compound, case, method, remark, transition level above valence band of orthorhombic HfO2 (+2/+1) [eV]
vacant O site near the interface of orthorhombic-phase HfO₂(100) on amorphous SiO₂, "4.5 Å from interface 1 on the orthorhombic HfO₂ side, site coordinated by 3 Hf", r2SCAN, one site in one model; a nearby site is lower; a lower state of another sort isn't counted; the same calculation in HSE06 missed its lab check, 2.98